r2SCAN+rVV10 gives TlEuBr3 (Cmcm) an electron mass (along a) of 0.37 m_e, an electron mass (along b) of 0.52 m_e and an electron mass (along c) of 0.60 m_e.